{"compound": "SiC", "space_group": "Cm", "method": "GGA-PBEsol", "density of states within about 0.2 eV of the Fermi level [states/eV per atom]": 0.149}
{"compound": "dicalcium stannate", "space_group": "#55", "system": "-1.5% uniaxial strain along [001]", "method": "GGA-PBE", "longest distance from Sn to its first shell of neighbours [Å]": 2.157, "mean transverse strain [%]": 0.396}